Calculated properties

amorphous InGaZnO4 (cooled at 270 K/ps), O atom (bonded to 1 In and 2 Ga; to 2 In and 2 Ga without the defect; 2.45 Å from the defect) at interstitial H (charge -1; as a hydroxyl; nearest metals Zn at 2.4 Å, Ga at 2.4 Å, Ga at 2.8 Å, Ga at 3.4 Å and Ga at 3.6 Å) by LAK on r2SCAN geometries (remark: such values missed their lab check; a learned potential made the glass; metals trap two of the electrons, and in HSE06 such forms are almost never as stable as charge +1; includes a lasting rearrangement of the glass) => quadrupole coupling C_Q of ¹⁷O 3.52 MHz